Calculated properties

[EAM (force field)] FeAg₄Pd₂Cu₂ (Cm): mean atomic volume = 15.0 Å^3/atom
[PBEsol] Ti₂MoGe₂Si₄ (001) surface (C222), 19.6 Å film: surface energy per unit area = 2.23 J m⁻²
[HSE06] La₂TaNbO₈ (C2), As replacing O (As_O) (site 1 of 4), 1 in 16 (remark: doubtful): calculated max. energy gap near E_F = 1.573 eV
[PBEsol+SOC] KCa₂O₆I (R3), neutral Ca on the I site (Ca_I), 40-atom cell: net μ_spin per cell = 4.999 μ_B, max. atomic spin moment m_s = 0.885 μ_B, magnitude of the largest atomic orbital magnetic moment = 0.002 μ_B
[PBEsol] Pt₂Sn₅ (10-11) surface (R-3m), 11.7 Å film: DOS within ~0.2 eV of E_F = 0.454 states/eV per atom
[AM05] Y₃LuW₄N₁₂ (C2) (remark: doubtful: it includes the strain energy of another functional's geometry): ΔE_mix vs. C2/c YWN₃ and C2/c LuWN₃ = -4.590 meV per atom
[PBEsol] Au₈Cu (I4/mmm): mean atomic volume = 16.4 Å^3/atom
[LAK] scheelite strontium tungsten oxide (I4₁/a), Pt replacing W (Pt_W), 25% Pt (remark: doubtful): calculated max. energy gap near E_F = 1.542 eV
[PBEsol] Ti₂MoC₂Si (P6₃mc), Zr replacing Ti (Zr_Ti) (3-fold site), 1 in 16: DOS within ~0.4 eV of E_F = 0.369 states/eV per atom
[HSE06] gold (Im-3m), substitutional Be atom (Be_Au), 1 in 32: energy of substitution = 0.28 eV
[r2SCAN] Hf₄CoAg (P4/mmm) (remark: doubtful): minimum optical phonon frequency ω_min at the Γ point (imaginary modes negative) = 56.96 1/cm
[HSE06] Pt₂Pd₃Zn₂, (100)-oriented slab, about 13 Å thick (on the ordered crystal's own axes), with Ni for the outermost Pd: magnetization M = 0.10 μB per atom
[r2SCAN] ScHf₃Al₈ (P3m1), neutral vacant Al site (Va_Al) (site 2 of 4), 36-atom cell: DOS within ~0.4 eV of E_F = 0.497 states/eV per atom
[HSE06] Pd6Al5 (Immm), (001) surface, 6.4 Å film (remark: doubtful): DOS within ~0.2 eV of E_F = 0.322 states/eV per atom
[optB86b-vdW] Ni₂Se₃ (R-3c), neutral vacant Se site (Va_Se), 30-atom cell: DOS within ~0.4 eV of E_F = 0.641 states/eV per atom
[r2SCAN] V8AlGe2 (C2/m), (100) surface, 10.8 Å film: surface energy per unit area = 2.22 J m⁻²
[mBEEF] Zr₃O (R-3c): DOS within ~0.4 eV of E_F = 0.538 states/eV per atom
[PBEsol] Cd₄AsSe₂I (I-42m): formation enthalpy = -0.43 eV per atom
[r2SCAN] Ti10Al3Sb3 (P-62m), neutral Sb-on-Al antisite, 32-atom cell: mean outward NN displacement Δr around the defect = 0.055 Å, greatest distance moved by any host atom = 0.128 Å
[r2SCAN] Al₃PAs₂ (100) surface (C2), 17.8 Å film: surface energy per unit area = 0.94 J m⁻²
[r2SCAN+D3(BJ)] Ba2AuP (R-3m), (11-20) surface, 18.5 Å film: calculated energy band gap = 0.70 eV
[r2SCAN] Ge7Si4C (Cm), neutral Ge vacancy (site 2 of 7), 36-atom cell: mean outward NN displacement Δr around the defect = 0.147 Å, greatest distance moved by any host atom = 0.590 Å
[PBEsol+DMFT] SrCuMnSe3 (P21/m), (010) surface, 3.9 Å film: calculated energy band gap = 0.00 eV
[r2SCAN+SOC] Y₅Rh₂Au (Fmmm): DOS within ~0.4 eV of E_F = 0.811 states/eV per atom
[BLYP+D3] BaSr₃Sb₂O (100) surface (I4mm), 5.0 Å film (remark: doubtful): calculated energy band gap = 1.36 eV
[BEEF-vdW] TaV₅Rh₂ (P-4m2), neutral Rh on the vanadium site (Rh_V) (site 1 of 2), 32-atom cell: DOS within ~0.4 eV of E_F = 1.056 states/eV per atom
[HSE06] Ag₂In₅Sn (Cm): calculated energy band gap = 0.00 eV
[HSEsol] LaFe (11-20) surface (R-3m), 5.9 Å film (remark: doubtful: the result may owe much to the strain of another method's geometry): max. atomic spin moment m_s = 2.488 μ_B
[HISS+SOC] Pb₃S₂I₂ (110) surface (C2/m), 12.3 Å film: E_vac − E_VBM = 6.09 eV
[rVV10] Ta₃MoS₆Se₂ (Imm2), Bi replacing Ta (Bi_Ta) (next to 4 S and 2 Se), 1 in 6: energy of substitution = 4.71 eV
[LDA] Ba2SeTe (Pmmn), (010) surface, 10.2 Å film (remark: doubtful: it includes the strain energy of another functional's geometry): surface energy per unit area = 0.39 J m⁻²
[HSE06] Na₃LiI₄ (Cmmm), Cd replacing Na (Cd_Na) (site 2 of 2), 1 in 12: a-axis lattice constant = 9.057 Å, unit cell dimension b = 12.78 Å, cell parameter along the c axis = 4.513 Å, ⟨d_NN⟩ (dopant site, 6-fold coordination) = 3.255 Å, relative change in volume per atom = 0.941 %